{"compound": "calcite-type ScBO3", "method": "r2SCAN with the gap of HSE06, with independent particles", "n_max at 532 nm": 1.87}
{"compound": "La2ZrO5", "space_group": "Pnma", "method": "r2SCAN with the gap of HSE06, with independent particles", "n_max at 532 nm": 2.00}
{"compound": "orthorhombic BeSiN2", "space_group": "Pna21", "method": "r2SCAN with the gap of HSE06, with independent particles", "n_max at 532 nm": 2.08}